## NH2NH adsorbed on Rh(111) precovered with 1.3 (Cp) per nm², 1.57 nm² cell
r2SCAN+rVV10//rev-vdW-DF2 results
remark: the same calculation in rev-vdW-DF2 missed its lab check on clean surfaces; the slab's lower magnetic state isn't used
ΔE_form (ref. NH3(g) and H2(g)): 0.66 eV

## Al(CH3)3Br/D0_23-ZrAl3(110) (Al-terminated)
rev-vdW-DF2 results
remark: this method missed its lab check
E_f (vs. Al(s), HBr(g), CH4(g), H2(g)): -0.43 eV

## Hf(HCl)Cp(NH)Cl2 adsorbed on Hf/N-terminated HfN(100)
RPBE//rev-vdW-DF2 results
remark: the same calculation in rev-vdW-DF2 missed its lab check; an adsorbate's ring lies on the surface, and has nearly left its metal; some starts fell apart, so it may be short-lived
formation energy (reference states: Hf(s), CH4(g), HCl(g), NH3(g), H2(g)): 0.80 eV

## NH2 adsorbed on Al/Co-terminated CoAl(110) precovered with 6.6 Al(CH3) per nm², 0.91 nm² cell
rev-vdW-DF2 results
remark: this method missed its lab check on clean surfaces; the layer rearranges into a higher form than its reference, and a lower one may exist
ΔE_form (ref. NH3(g) and H2(g)): 0.11 eV
adsorption energy difference from the bare surface (positive if weaker): 0.73 eV

## atom of tantalum bound to the aluminum-terminated (110) face of Al3Ta already covered with 8.6 fluorine atoms per square nanometer, 1.4 nm² of surface per periodic cell
r2SCAN+rVV10//rev-vdW-DF2 results
remark: the same calculation in rev-vdW-DF2 missed its lab check on clean surfaces; the surface itself rearranges
E_f vs. bulk Ta: 1.79 eV
adsorption energy difference from the bare surface (positive if weaker): -0.62 eV

## SiH3/CoSi(100) adsorption system (Co/Si-terminated, precovered with 13.7 Si atoms nm⁻²), 1.17 nm² of surface per periodic cell
rev-vdW-DF2 results
remark: this method missed its lab check on clean surfaces
ΔE_form (ref. SiH4(g) and H2(g)): -0.78 eV
adsorption energy difference from the bare surface (positive if weaker): 0.43 eV

## atomic Si adsorbed on Si-terminated IrSi(011) (axes b < a < c) precovered with 12.7 Si per nm², 1.57 nm² of surface per periodic cell
rev-vdW-DF2 results
remark: this method missed its lab check on clean surfaces; the surface itself rearranges
ΔE_form (ref. SiH4(g) and H2(g)): -0.28 eV
adsorption energy difference from the bare surface (positive if weaker): 0.45 eV

## CF3 adsorbed on Ir(100)
rev-vdW-DF2 results
remark: this method missed its lab check
formation energy referenced to gas-phase HF, CH4 and H2: 1.93 eV

## V_O near the a-Al2O3/1L-WSe2 interface, a-Al2O3, distance to interface 2: 3.8 Å, site coordination: 3 Al, EF = E_VBM(ML WSe2), reference: O2 molecule
HSE06+D3(BJ) results
remark: one site in one model; not checked against measurements
defect formation energy in charge state +1: 4.75 eV

## H_i near the HfO2/GaAs(001) interface with Ga termination, 2.5 Å into the GaAs from interface 2, the lower cation-terminated (001) face of GaAs against HfO2, bonded to 1 As at charge +1, bonded to 1 Ga at charge -1, Fermi level at the VBM of GaAs, against H2 molecules
HISS results
remark: one site in one model; its depth differs with its charge; not checked against measurements
defect formation energy in charge state -1: 2.63 eV

## near-interface Si vacancy, Hf0.5Zr0.5O2/SiO2 on (001) Si, 7.2 Å from interface 1 into the Si, upper (001) Si face in contact with SiO2, 4×Si bonds at the site, EF at Si valence-band top, chemical potential from Si
r²SCAN results
remark: one site in one model; a nearby site is lower; a lower state of another sort isn't counted; not checked against measurements
defect formation energy in charge state +2: 4.16 eV
defect formation energy in charge state +1: 3.87 eV
defect formation energy in charge state 0: 3.96 eV

## AlHCp adsorbed on Al-terminated NiAl(100)
r2SCAN+rVV10//rev-vdW-DF2 results
remark: the same calculation in rev-vdW-DF2 missed its lab check; an adsorbate's ring lies on the surface, and has nearly left its metal
formation energy relative to Al(s), CH4(g) and H2(g): 4.26 eV

## Ni(CH2CHCH2) adsorbed on Al-terminated Ni2Al3(10-11)
r2SCAN+rVV10//rev-vdW-DF2 results
remark: the same calculation in rev-vdW-DF2 missed its lab check
formation energy relative to Ni(s), CH4(g) and H2(g): 1.76 eV

## Al(Me-amd) adsorbed on Al/Cu-terminated η2-CuAl(001) (axes b < c < a), Me-amd: N,N'-dimethylacetamidinate
rev-vdW-DF2 results
remark: this method missed its lab check
E_f (vs. Al(s), CH4(g), NH3(g), H2(g)): 2.65 eV

## substitutional zinc (Zn_Si) near the interface in an amorphous SiO2-on-InGaZnO4 stack, both layers amorphous, 1.1 Å into the amorphous SiO2 from interface 1, at a site bonded to 4 O, Fermi level at the VBM of amorphous InGaZnO4, against hcp Zn and Si
HISS results
remark: one site in one model; not converged with the cell's size; a hybrid's energy for a metal is a doubtful reference; not checked against measurements
defect formation energy in charge state +2: 6.57 eV
defect formation energy in charge state +1: 6.94 eV

## atomic Ir adsorbed on Al/Ir-terminated IrAl(110) precovered with 5.9 AlCl per nm², 1.02 nm² of surface per periodic cell
rev-vdW-DF2 results
remark: this method missed its lab check on clean surfaces; an adsorbed state may be short-lived
E_f vs. bulk Ir: -0.61 eV
adsorption energy difference from the bare surface (positive if weaker): -2.32 eV

## CH3C(O)O(ads) on Pt(111)
r2SCAN+rVV10//rev-vdW-DF2 results
remark: the same calculation in rev-vdW-DF2 missed its lab check
formation energy referenced to gas-phase CH4, H2O and H2: 2.05 eV

## Ni(CH2CHCH2)(CH2CHCH)–NiSi(010) adsorption system (nickel/silicon surface termination, Miller indices in the b < a < c setting)
optB88-vdW//rev-vdW-DF2 results
remark: the same calculation in rev-vdW-DF2 missed its lab check
formation energy relative to Ni(s), CH4(g) and H2(g): 4.25 eV

## interstitial H near the Si(111)/SiO2 interface, in a-SiO2, 0.1 Å from interface 1, bonded to 2 Si when q = +1 and to 1 Si when q = -1, EF − E_VBM(Si) = 0, H2 molecular reference
r²SCAN results
remark: one site in one model; not checked against measurements
defect formation energy in charge state +1: 0.55 eV
defect formation energy in charge state 0: 0.97 eV

## interstitial H near the interface of HfO2 on Ge(001), 0.2 Å into the amorphous HfO2 from interface 1, the upper (001) face of Ge against HfO2, bonded to 1 O at charge +1, bonded to 1 O at charge -1, Fermi level at the VBM of Ge, against H2 molecules
HSE results
remark: one site in one model; includes a wider rearrangement of the stack; its depth differs with its charge; not checked against measurements
defect formation energy in charge state +1: -1.12 eV

## interstitial O near the interface of HfO2 on Si(001), 0.6 Å into the Si from interface 2, the lower (001) face of Si against HfO2, bonded to 2 Si at charge 0, bonded to 1 Hf + 1 Si at charge -2, Fermi level at the VBM of Si, against O2 molecules
r²SCAN results
remark: one site in one model; includes a wider rearrangement of the stack; its rebonding leaves an atom further out short of a bond; the defect moves or rebonds away from this site; its depth differs with its charge; not checked against measurements
defect formation energy in charge state -1: -2.61 eV

## interstitial O near the interfaces of the HfO2/SiO2 stack on Si(110), 2.3 Å into the amorphous HfO2 from interface 3, the second interface of SiO2 with HfO2, bonded to 3 Hf + 1 O at charge 0, bonded to 2 Hf at charge -2, Fermi level at the VBM of Si, against O2 molecules
r²SCAN results
remark: one site in one model; not converged with the cell's size; not checked against measurements
defect formation energy in charge state -2: -1.26 eV

## CH2CHCH* on SiCl-precovered Ni-terminated δ-Ni2Si(100) (cell axes ordered b < a < c, 8.6 SiCl per nm²), 1.05 nm² of surface per periodic cell
rev-vdW-DF2 results
remark: this method missed its lab check on clean surfaces; the surface itself rearranges; the layer rearranges into a higher form than its reference, and a lower one may exist; the layer has a lower arrangement that the search missed
ΔE_form (ref. CH4(g) and H2(g)): 6.13 eV
adsorption energy difference from the bare surface (positive if weaker): 3.28 eV

## SiH3 on Mo(110) in the presence of preadsorbed acac (2.3 ligands/nm²), 1.75 nm² cell, acac: acetylacetonate
RPBE//rev-vdW-DF2 results
remark: the same calculation in rev-vdW-DF2 missed its lab check on clean surfaces; the layer has a lower arrangement that the search missed
ΔE_form (ref. SiH4(g) and H2(g)): -1.08 eV